DFT results

Task: estimate the revPBE result for orthorhombic ScInN2 (Pmm2) (remark: doubtful: it includes the strain energy of another functional's geometry).
Answer: energy of formation -0.60 eV per atom